DFT results

PET-OMAD-S+D3(BJ) (machine-learned potential) predicts that a Cl atom occupying a Se lattice site (site 3 of 3) in In2Ga2Se3Te [P3m1, trigonal] (1 in 12) has a ΔE_sub of -0.06 eV.
optB88-vdW gives Sb substituting for Si (site 3 of 3) in SnSi3Ge4 [C2] (1 in 12) (remark: doubtful: it includes the strain energy of another functional's geometry) a ΔE_sub of 0.75 eV.
DFT-r2SCAN predicts that a Ga atom occupying a Si lattice site (next to 1 Nb, 9 Si, 1 Ta and 3 W) in TaNbWSi6 [P2, monoclinic] (1 in 24) (remark: doubtful: it includes the strain energy of another functional's geometry) has a ΔE_sub of 0.23 eV.
DFT-PBEsol predicts that Pb substituting for Al in Al2SbAs [P-4m2] (1 in 16) (remark: doubtful: it includes the strain energy of another functional's geometry) has a ΔE_sub of 1.48 eV.
SevenNet-0 (machine-learned potential) gives F substituting for O (site 1 of 2) in YSi2NbO8 [I-4] (1 in 16) a ΔE_sub of -0.53 eV.
PET-OMAD-S (machine-learned potential) predicts that a B atom occupying a C lattice site (next to 6 Nb) in HfNbAlC [P-3m1, trigonal] (1 in 8) has a ΔE_sub of 0.33 eV.
MACE-MPA-0 (machine-learned potential) predicts that an As atom occupying a Se lattice site (next to 3 Sn) in a sheet of TiSn2Se6 (1 in 18) has a ΔE_sub of 1.35 eV.
DFT-r2SCAN predicts that a Sn atom occupying a Ga lattice site (site 4 of 4) in Ga4Al4P3As5 [Pm, monoclinic] (1 in 8) has a ΔE_sub of 1.71 eV.
SevenNet-0 (machine-learned potential) predicts that a Br atom occupying a S lattice site (next to 3 Mo) in WMoS2Te2 [P3m1, trigonal] (1 in 8) (remark: doubtful: it includes the strain energy of another functional's geometry) has a ΔE_sub of 0.37 eV.
PET-OMat-S (machine-learned potential) gives a Pb atom occupying a Ga lattice site (site 1 of 2) in InGa2Al3As6 [Pm, monoclinic] (1 in 4) a ΔE_sub of 1.32 eV.
PBE+D3(BJ) predicts that P substituting for S (site 1 of 4) in TaMo3S8 [P-6m2] (1 in 24) has a ΔE_sub of 2.20 eV.
PW91 gives a P atom occupying an O lattice site in K2NiO2 [I4/mmm, tetragonal] (under -1% of biaxial strain in the (001) plane, 1 in 10) (remark: doubtful: it includes the strain energy of another functional's geometry) a ΔE_sub of 4.29 eV.
r2SCAN+D3(BJ)-ATM predicts that a Ge atom occupying a N lattice site in wurtzite AlN [P6_3mc, hexagonal] (under +2.4% of biaxial strain in the (0001) plane, 1 in 24) has a ΔE_sub of 8.10 eV.
DFT-r2SCAN gives a Sn atom occupying a Ti lattice site (next to 2 C and 4 N) in Ti2CN [P4/mmm, tetragonal] (1 in 16) a ΔE_sub of 6.39 eV.
LAK gives a Co atom occupying a Li lattice site in LiNO3 [R-3c, rhombohedral] (1 in 8) (remark: doubtful: it includes the strain energy of another functional's geometry) a ΔE_sub of 3.02 eV.
DFT-PBE gives an O atom occupying a N lattice site in Re2N [P6_3/mmc, hexagonal] (1 in 8) (remark: doubtful: it includes the strain energy of another functional's geometry) a ΔE_sub of -0.25 eV.
SevenNet-0 (machine-learned potential) predicts that an I atom occupying a Te lattice site (site 2 of 3) in WMoSeTe3 [P3m1, trigonal] (1 in 12) (remark: doubtful: it includes the strain energy of another functional's geometry) has a ΔE_sub of 0.31 eV.
DFT (LDA) predicts that Al substituting for Ge in Ge3N4 [I-43d] (1 in 12) (remark: doubtful: it includes the strain energy of another functional's geometry) has a ΔE_sub of -1.34 eV.
rev-vdW-DF2 predicts that Zn substituting for Pt in PtAu4 [R-3m] (1 in 7) (remark: doubtful: it includes the strain energy of another functional's geometry) has a ΔE_sub of -0.82 eV.
MACE-MPA-0 (machine-learned potential) predicts that an As atom occupying a Te lattice site (site 1 of 5) in WMo3Se3Te5 [P3m1, trigonal] (1 in 15) (remark: doubtful: it includes the strain energy of another functional's geometry) has a ΔE_sub of 0.50 eV.
SevenNet-0 (machine-learned potential) gives a Fe atom occupying a Ga lattice site (site 2 of 2) in Ga3AlAs4 [P-4m2, tetragonal] (under +1% of biaxial strain in the (001) plane, 1 in 12) a ΔE_sub of 1.61 eV.
PBE+D3(BJ) gives a Pb substitutional (site 1 of 2) in dhcp Al [P6_3/mmc, hexagonal] (under +2% of biaxial strain in the (0001) plane, 1 in 36) (remark: doubtful: it includes the strain energy of another functional's geometry) a ΔE_sub of 1.54 eV.
PET-MAD-S 1.6 (machine-learned potential) gives a Bi atom occupying a Si lattice site (site 2 of 4) in GeSi4C5 [P3m1, trigonal] (1 in 16) a ΔE_sub of 5.53 eV.
PBEsol+D3(BJ) gives a Zn atom occupying an In lattice site (site 3 of 4) in In4Se3S [P3m1, trigonal] (1 in 16) (remark: doubtful: it includes the strain energy of another functional's geometry) a ΔE_sub of 0.73 eV.